Simulation summary

crystal; symmetry; case; theory; remark; result; lab value
MnCoPtNi; No. 74; -; SevenNet-0 (machine-learned potential); -; "G_VRH 68.13 GPa; E_Hill 178.8 GPa; maximum zone-centre phonon frequency ω_max of the modelled cell 257.4 cm⁻¹; ΔE_mix vs. Cmmm Co2PtNi and Cmmm Mn2PtNi -8.476 meV per atom"; -
Hf2ZrSnO8; No. 1; -; PBEsol; -; electron effective mass m* 1.32 mₑ; -
WZ aluminium arsenide (10-10) surface; -; 7.0 Å film; r²SCAN+D3(BJ); doubtful: it includes the strain energy of another functional's geometry; surface energy σ 0.87 J/m2; -
Ga4Te3Se; P3m1; S substituting for Se, 1 in 4; PBE+D3(BJ); -; substitutional energy -0.13 eV; -
HfMoAs2; Imm2; -; PBE; -; average DOS within approximately ±0.4 eV of the Fermi level 0.276 states/eV per atom; -
rutile GeO2; P42/mnm; F substituting for O, under -2% of biaxial strain in the (001) plane, 1 in 16; PBE; -; "theoretical largest energy gap near the Fermi level 1.337 eV; theoretical ε(lowest unoccupied) − ε(highest occupied) 0.000 eV"; undoped GeO2 (rutile, P42/mnm): optical gap = 5.35 eV (direct-allowed transition)
HfTa3WC5; No. 8; neutral carbon vacancy (V_C) (site 3 of 5), 30-atom cell, from the pure elements; SevenNet-0 (machine-learned potential); -; energy of formation 0.65 eV; -
Si3Ge2Sn; No. 156; -; SevenNet-0 (machine-learned potential); -; minimum optical phonon frequency ω_min at the Γ point (imaginary modes negative) 56.03 cm⁻¹; -
CsKMnH6; No. 216; substitutional chromium impurity at the manganese site (Cr_Mn), 1 in 4; LDA; -; "total magnetic moment per cell 11 Bohr magnetons; maximum local spin moment 2.856 Bohr magnetons"; -
ordered Sc0.75Al0.25N (010) surface; No. 12; 7.7 Å film; PBEsol; -; surface energy σ 2.88 J/m2; -
V6AlSb; No. 200; neutral vanadium-on-antimony antisite, 32-atom cell; PBE; -; average DOS within approximately ±0.4 eV of the Fermi level 1.269 states/eV per atom; -
In2GaS4; P3m1; sheet, 2 layers; LDA; -; cleaving energy 0.29 J/m2; -